Computed values

r2SCAN meta-GGA predicts that the (2-10) surface of MgNi3O6 (P-1) has a surface energy σ of 1.31 J m-2.
r2SCAN meta-GGA predicts that the (10-10) facet of hexagonal Ba₄Nb₂O₉ (P-62m, No. 189) has a surface energy σ of 0.94 J m-2.
r2SCAN meta-GGA gives the (021) facet of scandium aluminate perovskite (Pnma, No. 62) a surface energy σ of 1.83 J m-2.
r²SCAN+rVV10 gives the (001) facet of tetragonal Ag₂MgSiS₄ (I-42m, No. 121) (remark: may be polar) a surface energy σ of 1.33 J m-2.